Calculated properties

Formula; System; Method; Remark; Isotropic hyperfine interaction with the ²⁹Si nucleus [MHz]; Anisotropic part b of the silicon-29 hyperfine interaction (where A∥ = a + 2b) [MHz]
c-silicon; arsenic-platinum pair (As_Si–Pt_Si), charge 0, spin 1/2, about Cs symmetry, nucleus: Si with 4 Si at 2.35 to 2.36 Å, 5.95 Å from the atom with the most spin, mean of 2 alike; HSE06; the isotropic part lacks core polarization; -30.6; -4.36